Computed values

In experiments on ZnO (P63mc), the formation enthalpy is -348.3 kJ/mol, or -1.805 eV/atom (zincite, 298 K). DFT (r2SCAN) gives wurtzite zinc oxide a formation energy of -1.63 eV/atom.